Simulation summary

Q: What does HSE06 give for the (11-20) face of C2CuGaNb4 (space group P-6m2) (thickness t = 7.8 Å)?
A: The work function is 3.59 eV.

Task: estimate the WC result for a neutral Mg-on-Bi antisite in a sheet of MgZnBi (24-atom cell) (remark: doubtful).
Answer: work function 3.71 eV

Q: What does HSE06 give for the (010) face of Co2Mn (space group Cmcm) (thickness t = 6.3 Å) (remark: doubtful)?
A: The work function is 4.38 eV.

Task: estimate the HSE06 result for the (001) surface of Hf2Ni3Cu4 (space group C2/m) (12.0 Å film).
Answer: work function 4.51 eV